First-principles data

Q: What does r2SCAN+U give for Dy2Cu(SO4)2(TeO3)2 in P-1?
A: The electrons per atom (filled shells, Te 5p) is 1.9, the band centre from the valence band top (filled shells, Te 5p) is -3.96 eV, the electrons per atom (filled shells, S 3p) is 1.2, the band centre from the valence band top (filled shells, S 3p) is -6.54 eV, the electrons per atom (filled shells, O 2p) is 4.9 and the band centre from the valence band top (filled shells, O 2p) is -2.89 eV.

Q: What does r²SCAN give for orthorhombic LaNi4Rh in Cmmm, #65?
A: The colour CIELAB (L*) is 82, the colour CIELAB (a*) is 1, the colour CIELAB (b*) is 3 and the colour CIELAB (C*) is 3.

Q: What does r²SCAN give for orthorhombic SrNiPtAl5 in Imm2, #44?
A: The quadrupole coupling size (Ni) is 4.75 MHz and the highest NQR line (Ni) is 2.65 MHz.

Q: What does r²SCAN give for tetragonal LaTiTaGe2 in I-4m2, #119?
A: The colour CIELAB (L*) is 74, the colour CIELAB (a*) is 0.00, the colour CIELAB (b*) is 3 and the colour CIELAB (C*) is 3.